Calculated properties

Formula; Symmetry; System; Theory; Remark; Result
a-In-Ga-O (cation ratio In:Ga = 1:1); -; "O atom (neighbours Ga at 1.83 Å (which has 4 O), Ga at 1.88 Å (4 O), In at 2.18 Å (6 O); 2.45 Å from the defect) at interstitial H (charge -1; as H on metal; nearest metals Ga at 1.5 Å, Ga at 2.6 Å, Ga at 2.9 Å, In at 2.9 Å and Ga at 3.0 Å)"; r2SCAN; "such values missed their lab check; a learned potential made the glass; usually not the lowest form at this charge; includes a lasting rearrangement of the glass"; "NQCC C_Q for ¹⁷O 4.43 MHz; quadrupolar asymmetry 0.57"
zinc blende AlN with Li on 8.33% of the cation sites and V on 8.33% of the cation sites; -; stress-free, one quasi-random Al40Li4V4N48 cell; LDA; "not checked against measurements; an electronic state is unsure"; cell parameter a 4.357 Å
rock-salt magnesia; -; Na_Mg–Na_Mg complex, charge 0, spin 1, about D2h symmetry, nucleus: O with 6 Mg at 2.11 to 2.20 Å, 2.65 Å from the atom with the most spin, mean of 2 alike; HSE06; HSE06, which gave the structure, may spread the hole too far; PAW-sphere p spin population of the atom 0.190 electrons
gaseous HfO; -; name: hafnium monoxide; r2SCAN-D4//ωB97X-D3(BJ); includes a large, rough spin-orbit shift; EA (adiabatic) 0.99 eV
diamond(100)-(2×1) with one H per dimer atom, HF coverage 4.0 nm⁻²; -; 1.01 nm² cell; rev-vdW-DF2//r2SCAN+rVV10; "a rebuilt layer, which a real surface needn't reach; r2SCAN+rVV10 missed its lab check on level shifts"; ΔE_vac vs. the unmodified surface (referenced to the potential deep in the slab) 0.80 eV
AlP (F-43m) with Mg on 1.56% of the Al sites (3.8×10²⁰ cm⁻³); -; periodic array of neutral dopants, at the undoped r2SCAN lattice; r2SCAN; the same calculation in HSE06 missed its lab check; change in m_opt with SOC relative to without SOC (undoped host, RBA, matched hole density) 8 %
fluorinated (-111) surface of monoclinic ZrO2 with 18.0 F atoms per nm²; -; "reaction Zr* + 4 F* + CH3CN(g) → Zr vacancy + ZrF4(CH3CN)(g) at a top Zr atom (originally bonded to 6 F; already out on the surface, 6.4 Å from its lattice site), in a rebuilt form of the surface, 1.33 nm² cell"; RPBE//r2SCAN+rVV10; "not checked against measurements; the surface has many rebuilt forms, and lower ones may exist; the surface is metastable, as it has a lower form"; overall reaction energy per atom removed 0.43 eV
the reaction CH3CH2OH* → CH2CH2OH* + H* on Ir(111) precovered with 2.9 CH2CHCH2 per nm²; -; 1.03 nm² cell; RPBE//rev-vdW-DF2; it binds differently on the clean surface; ΔETS relative to the clean surface (gas-phase reference for both) 1.07 eV
CuAu-ordered GaAlAs2; -; Ni_Ga center, an ordered alloy; DD-RSH-CAM; this method missed its lab check; "upper limit of the stable charge-state range 0.00 e; lowest thermodynamically stable charge state -1 e"
α-cristobalite SiO2 (101) with silanol number αOH = 4.9 nm⁻² (single silanols); -; "O atom (in H2IO3Si; bonded to 2 O) of the adsorbed product of the step O-SiH2I* + O3 → O-SiHI(OOOH)* (earlier: SiH2I2 binds at O-H and loses I as HI), coverage 0.61 per nm²"; r2SCAN on r2SCAN+rVV10 geometries; "the product may have lower forms; less sure, as electrons probably drifted into a level that the hole pulls down"; "atoms-in-molecules (AIM) charge on O with the core vacancy present and its charge counted 0.06 e; core-hole-induced increase in the adsorbate's Bader electron count (overestimates CT) 0.12"
Rh in place of one Nb atom 3.3 Å below the Si-terminated NbSi2(10-12) surface; -; -; r2SCAN+rVV10 on rescaled rev-vdW-DF2 geometries; the same calculation in rev-vdW-DF2 missed its lab check on pure metals; "ΔE_sub (Rh from Rh(s), Nb to Nb(s)) 0.61 eV; seg. energy (ref. like site at depth 4.1 Å, negative favors this site) -0.38 eV"
molybdenum hemicarbide (Mo2C); #60; vacancy-assisted Ti migration, on Mo's site, paired with a vacancy of Mo, axes a < c < b; r2SCAN; -; "net atomic charge of Ti from Bader analysis, lowest-energy state 1.48 e; m_Ti, lowest-energy state 0 Bohr magnetons; ΔV_rel (ground state) -4.2 Å^3; shortest Ti–C interatomic distance in the most stable configuration 2.10 Å"
interstitial B at the coincidence interface of Al3Sc(111) with Si-terminated 3C-SiC(111); -; one solute atom per 1.16 nm², matched at 4:13 surface cells, rotated by 13.9°, SiC strained by 4.1% and 4.1%; r2SCAN; "this method missed its lab check; an idealized interface, with no sites tried inside the SiC; the conductor would break within itself first"; "Rice-Wang change in work of separation per solute atom, solute on the Al3Sc fracture surface (negative if embrittling) 0.12 eV; change in ideal work of separation per unit area on solute segregation, solute remaining on the Al3Sc surface 0.02 J m-2"
bare Al(111) substrate; -; ordered monolayer of the phosphonic acid C11H25O3P (R-PO(OH)2 → RPO3H* + ½ H2, R = undecyl), 3.63 molecules per nm², 1 per cell; r2SCAN+rVV10 on rev-vdW-DF2 geometries; "this kind of calculation missed its lab check; such changes were mostly too negative; a thicker slab binds a little more weakly"; work function change upon coating -1.66 eV
single-layer MoS2 with one upper-sublayer S vacancy per 16 upper-sublayer S atoms; -; etch step CH3Cl(g) → CH3 (near the surface, with no covalent bond to it) + Cl (on 3 Mo) (CH3Cl breaking its C-Cl bond), 1.40 nm² cell; r2SCAN+rVV10; -; "change in outward dipole moment per cell from the initial surface to the transition state 0.24 e Å; change Δp in the outward component of the cell's electric dipole moment from the starting surface to the final state with products adsorbed 0.09 e Å"
reactant complex of the gas-phase ligand exchange Ta((CH3)3CN)(N(CH3)2)3 + Al(CH3)2Cl → Ta((CH3)3CN)(N(CH3)2)2Cl + Al(N(CH3)2)(CH3)2; -; singlet; PW6B95-D3(BJ)//ωB97X-D3(BJ); not checked against measurements; relative enthalpy ΔH at 298 K (isolated reactants taken as zero) -155.5 kJ mol⁻¹
gaseous SnCl(OH)2; -; name: chlorodihydroxotin; G0W0@ωB97X-D3(BJ)//ωB97X-D3(BJ); not checked against measurements; "vertical ionization energy from occupied level 7 (counted from the HOMO, degenerate levels as one) 13.0 eV; vertical ionization energy from occupied level 8 (counted from the HOMO, degenerate levels as one) 13.4 eV; vertical ionization energy from occupied level 9 (counted from the HOMO, degenerate levels as one) 14.9 eV; vertical ionization energy from occupied level 10 (counted from the HOMO, degenerate levels as one) 15.4 eV; vertical ionization energy from occupied level 11 (counted from the HOMO, degenerate levels as one) 16.2 eV; vertical ionization energy from occupied level 12 (counted from the HOMO, degenerate levels as one) 18.1 eV"
isolated In adatom at a close-packed step edge of Mo(110); -; -; transition-state theory on r2SCAN+rVV10; "this method missed its lab check on barriers; the slab's magnetism may be an artefact"; "hop frequency per pathway on the terrace at 25 °C 3.6e+07 s⁻¹; hop frequency per pathway on the terrace at 100 °C 3.2e+08 s⁻¹; hop frequency per pathway on the terrace at 250 °C 3.8e+09 s⁻¹; hop frequency per pathway on the terrace at 400 °C 1.5e+10 s⁻¹"
single Sc atom on freestanding 1T-PtS2 monolayer with one S vacancy in the top S layer; -; where it lands from below; r2SCAN+rVV10; -; "Bader effective charge of Sc, positive for electron loss 1.74 e; Hirshfeld spin population of Sc, N↑ − N↓ 0.04 Bohr magnetons; total magnetization 1 Bohr magnetons; closest Sc–S distance 2.34 Å; closest Sc–Pt distance 2.64 Å"
a-Ga-Zn-O (cation ratio Ga:Zn = 5:1); -; "O atom (bonded to 2 Ga and 1 Zn; 3.93 Å from the defect) at interstitial H (charge +1; as a hydroxyl; nearest metals Ga at 2.5 Å, Ga at 2.6 Å, Ga at 2.6 Å, Ga at 2.7 Å and Ga at 3.3 Å)"; HSE06 on r2SCAN geometries; "such values missed their lab check; a learned potential made the glass; includes a lasting rearrangement of the glass"; NQCC C_Q for ¹⁷O 6.27 MHz
wurtzite Zn0.67Mg0.33O containing 16.7 at.% strontium relative to total cations; -; stress-free, one quasi-random Zn24Mg16Sr8O48 cell; PBEsol; not checked against measurements; electromechanical coupling coefficient k_t² 13.9 %
a-In-Zn-O (cation ratio In:Zn = 1:1); -; "Zn atom (neighbours O at 1.92, 1.96 and 1.97 Å; H at 1.73 Å; nearest metal Zn at 2.86 Å; 1.73 Å from the defect) at interstitial H (charge -1; as H on metal; nearest metals Zn at 1.7 Å, In at 1.9 Å, Zn at 2.9 Å, Zn at 3.3 Å and Zn at 3.4 Å)"; r2SCAN ΔSCF; "not checked against measurements; a learned potential made the glass; usually not the lowest form at this charge; includes a lasting rearrangement of the glass; without the cell's charged background, about 0.2 eV higher per unit of positive charge"; Zn 2p core-level binding energy shift relative to the Zn average in the defect-free film 0.18 eV
wurtzite InN; P63mc; W on In's site, charge +3; r2SCAN; -; "W–N interatomic distance (4 closest N neighbours) 1.90 Å; spring constant along the W–N axis for each of the 4 nearest N atoms 19.9 eV/Å²"
substitutional indium (In_Hf) near the interface in an amorphous HfO2-on-InGaZn4O7 stack, both layers amorphous; -; 2.0 Å into the amorphous HfO2 from interface 2, at a site bonded to 8 O; TASK; "one site in one model; includes a wider rearrangement of the stack; involves a charge at which the stack's own anions bond to each other; not converged with the cell's size; the same calculation in HSE06 missed its lab check"; effective correlation energy U (negative for negative-U behavior), charge state 0 0.79 eV
a-In-Zn-O (cation ratio In:Zn = 1:5); -; "O atom (bonded to 1 In and 4 Zn; 3.49 Å from the defect) at interstitial H (charge +1; as a hydroxyl; nearest metals Zn at 2.2 Å, Zn at 2.3 Å, Zn at 2.5 Å, Zn at 2.8 Å and Zn at 2.9 Å)"; r2SCAN; "not checked against measurements; a learned potential made the glass; without the cell's charged background, about 0.2 eV higher per unit of positive charge; with the core hole its sign may differ"; "initial-state oxygen 1s core-electron binding energy minus its mean value in the film without defects 0.73 eV; initial-state O 1s core-level binding energy shift relative to the same atom in the defect-free structure 0.41 eV"
a-In-Zn-O (cation ratio In:Zn = 5:1); -; "In atom (bonded to 6 O; 3.84 Å from the defect) at an O vacancy holding one H (charge -1; as H on metal; the missing O was bonded to 3 In; nearest metals In at 1.7 Å, In at 1.9 Å, In at 2.3 Å, Zn at 3.0 Å and In at 3.8 Å)"; r2SCAN; "not checked against measurements; a learned potential made the glass; it may ionize in a larger cell; metals trap two of the electrons, and in HSE06 such forms are almost never as stable as charge +1; without the cell's charged background, about 0.2 eV higher per unit of positive charge; with the core hole its sign may differ"; "initial-state indium 1s core-electron binding energy minus its mean value in the film without defects -0.29 eV; initial-state In 1s core-level binding energy shift relative to the same atom in the defect-free structure -0.03 eV"
homogeneous gas reaction in which RhF6 and Ga(CH3)3 swap ligands to yield Rh(CH3)F5 and Ga(CH3)2F; -; -; r2SCAN-D4 on a saddle from the learned potential OrbMol-v2; "not checked against measurements; DFT didn't confirm this saddle"; transition-state electronic energy relative to the separated reactants (quartet path, step 2 of 2) -194.6 kJ/mol
a-In-Zn-O (cation ratio In:Zn = 2:1); -; "O atom (bonded to 3 In and 1 Zn; 2.82 Å from the defect) at an O vacancy holding two H (charge 0; as two H on metals; the missing O was bonded to 4 In; nearest metals In at 1.7 Å, In at 2.4 Å, In at 2.4 Å, In at 2.8 Å and Zn at 3.7 Å)"; HSE06 on r2SCAN geometries; "such values missed their lab check; a learned potential made the glass; includes a lasting rearrangement of the glass; the sign means little, as η is near 1"; NQCC C_Q for ¹⁷O 2.28 MHz
adsorbate-free Ru(0001); -; "band of the bend of CH bonded to two C and Ru (mixed with the C-C stretch of CH bonded to two C and Ru; the highest in wavenumber of 6 such; 2 modes per cell) at the reacting site after the step RuCp2 → C10H9Ru* + H* (RuCp2 dissociates at a C-H bond of a ring), 1.0 nm² cell"; rev-vdW-DF2; "not checked against measurements; the product may have lower forms"; infrared intensity per cell for polarization perpendicular to the surface 0.4 km/mol
Ni_W with adjacent adsorbed H in monolayer 2H-WS2 without substrate; -; -; HSE06; "the spin is unsure; such sites, shapes and spins missed their lab check"; "N_↑ − N_↓ (q = 0) 3 Bohr magnetons; N_↑ − N_↓ (q = -1) 0.0 Bohr magnetons"
zinc-blende indium(III) phosphide; -; In_P center, charge 0, spin 1, about C3v symmetry, nucleus: In with 4 P at 2.55 to 2.56 Å, 6.48 Å from the atom with the most spin, mean of 6 alike; DD-PBE0 on HSE06 geometries; the isotropic part lacks core polarization; "isotropic part of the ¹¹⁵In hyperfine interaction 28.0 MHz; axial hyperfine parameter b for indium-115 (with A∥ = a + 2b) 3.77 MHz"
tetragonal P42/nmc HfO2 containing 12.5 Y atoms per 100 cation sites and 3.12 compensating vacancies per 100 O sites (dopants successively filling adjacent cation sheets normal to the polar phase's [010] direction); -; stress-free, Hf28Y4O62 cell; PBEsol; "not checked against measurements; the tetragonal cell is distorted, and is tetragonal only on average"; mean optical dielectric constant 5.01